Computed values

Y3Ni4Sn13 in Pm-3n, no. 223
functional: r²SCAN+U
shear elastic modulus: 31 GPa
Young's modulus of elasticity: 82 GPa

Zr2In2Si3Te in Cmcm
functional: r²SCAN+rVV10
shear elastic modulus: 46 GPa
Young's modulus of elasticity: 115 GPa

Ti4Co7Ge4 in P-43m, no. 215
functional: DFT-r2SCAN
shear elastic modulus: 95 GPa
Young's modulus of elasticity: 243 GPa

CuBS2 in Pna2_1, no. 33
functional: DFT-r2SCAN
shear elastic modulus: 67 GPa
Young's modulus of elasticity: 170 GPa

Ca7Ta16TeO48 in Cm, no. 8
functional: DFT-r2SCAN
shear elastic modulus: 82 GPa
Young's modulus of elasticity: 209 GPa

SnTa4O11 in P2/c, no. 13
functional: DFT-r2SCAN
shear elastic modulus: 75 GPa
Young's modulus of elasticity: 188 GPa

AlAmN2 in Fdd2, no. 43
functional: DFT-r2SCAN
shear elastic modulus: 47 GPa
Young's modulus of elasticity: 126 GPa

CaMg14CoO16 in Pmmm, no. 47
functional: r²SCAN+U
shear elastic modulus: 123 GPa
Young's modulus of elasticity: 294 GPa

V2Fe in I4/mmm, no. 139
functional: DFT-r2SCAN
shear elastic modulus: 80 GPa
Young's modulus of elasticity: 200 GPa

Ni3Ge2 in Pnma, no. 62
functional: DFT-r2SCAN
shear elastic modulus: 73 GPa
Young's modulus of elasticity: 193 GPa

SrCa2GeI2 in Fddd
functional: r²SCAN+rVV10
shear elastic modulus: 16 GPa
Young's modulus of elasticity: 40 GPa

In6Zr9N13 in R3m
functional: DFT-r2SCAN
shear elastic modulus: 57 GPa
Young's modulus of elasticity: 148 GPa

maslovite (BiPtTe)
functional: DFT-r2SCAN
shear elastic modulus: 37 GPa
Young's modulus of elasticity: 99 GPa

V2SiS4 in Pnma, no. 62
functional: r²SCAN+rVV10
shear elastic modulus: 43 GPa
Young's modulus of elasticity: 109 GPa

rock-salt MnO
functional: DFT-r2SCAN
shear elastic modulus: 62 GPa
Young's modulus of elasticity: 165 GPa
expt.: shear modulus 68.9 GPa (rock salt, 303 K, Hill average of single-crystal constants, resonance), Young's modulus 173 GPa (cubic, polycrystal, 293 K, isotropic average from single-crystal data)

Cu11As in P4/mmm, no. 123
functional: DFT-r2SCAN
shear elastic modulus: 47 GPa
Young's modulus of elasticity: 128 GPa

Ag4Mg14InSbTe20 in I-4, no. 82
functional: r²SCAN+rVV10
shear elastic modulus: 12 GPa
Young's modulus of elasticity: 33 GPa

CaBi2O4 in I4/mmm, no. 139
functional: r²SCAN+rVV10
shear elastic modulus: 31 GPa
Young's modulus of elasticity: 79 GPa

Ta7Se2S in P4/nmm, no. 129
functional: r²SCAN+rVV10
shear elastic modulus: 53 GPa
Young's modulus of elasticity: 134 GPa

Ir2TaGa in P4/mmm, no. 123
functional: DFT-r2SCAN
shear elastic modulus: 82 GPa
Young's modulus of elasticity: 224 GPa

NaScZr2N4 in R-3m, no. 166
functional: DFT-PBEsol
shear elastic modulus: 97 GPa
Young's modulus of elasticity: 239 GPa

Mo2Ru2N in P6_3/mmc, no. 194
functional: DFT-r2SCAN
shear elastic modulus: 166 GPa
Young's modulus of elasticity: 424 GPa

CaTi4Sn3O12 in P4mm, no. 99
functional: DFT-r2SCAN
shear elastic modulus: 44 GPa
Young's modulus of elasticity: 110 GPa

NdCoSi in P4/nmm
functional: r²SCAN+rVV10
shear elastic modulus: 44 GPa
Young's modulus of elasticity: 110 GPa